Simulation summary

DFT-r2SCAN gives cleavage on the (100) plane of TiSi2 in Cmcm (C49 structure, axes a < c < b, a cut that shares one atomic plane's atoms between the two sides, with 1 Ti and 1 Si per cell outermost on one side and 1 Ti and 3 Si per cell on the other) (remark: not checked against measurements; r2SCAN probably overstates the clean faces' magnetism; this cut was chosen for its relaxed work, and a flat one may break fewer bonds) an ideal work of separation W$_{sep}$ to create two unrelaxed surfaces of 4.51 J/m², a critical cleavage stress σ$_c$ for rigid separation of 30.4 GPa, a crack opening at the maximum of the traction–separation curve of 0.6 Å and an unrelaxed work of separation per bond broken of 0.68 eV.